{"formula": "In₃GaAl₃P₇", "sg": "Cm, no. 8", "case": "neutral P monovacancy (site 7 of 7), 42-site supercell", "xc": "r²SCAN", "average outward relaxation of the first-neighbor shell around the defect [Å]": -0.310, "maximum host-atom displacement [Å]": 0.513}
{"formula": "Sc₃Sb₂Te", "sg": "P6₃/mmc, no. 194", "case": "neutral Te self-interstitial, 48 atoms per supercell, pure elements as reference", "xc": "MS-B86bl", "remark": "doubtful: it includes the strain energy of another functional's geometry", "E_form [eV]": 3.52}
{"formula": "Cd₄STe₃", "sg": "Pmn2₁, no. 31", "xc": "HSE", "a-axis length [Å]": 9.032, "unit-cell parameter b [Å]": 7.817, "c-axis length [Å]": 7.389}
{"formula": "GeSi₇", "sg": "P1, no. 1", "case": "neutral Ge-on-Si antisite defect (site 5 of 14), 32-site supercell", "xc": "LMBJ", "computed maximum gap around the Fermi energy [eV]": 1.125, "computed gap between the highest occupied and lowest unoccupied levels [eV]": 1.125}